Computed values

interstitial H near the interface of SiO2 on relaxed Si0.25Ge0.75(001), depth of 1.2 Å in amorphous SiO2 from interface 2, 1 Ge neighbor(s) in charge state +1, 1 Si neighbor(s) in charge state -1 by HISS (remark: one site in one model; a metastable level in HSE06; its rebonding leaves an atom further out short of a bond; the same calculation in HSE06 missed its lab check) => (+1/0) charge transition level above the VBM of Si0.25Ge0.75 0.39 eV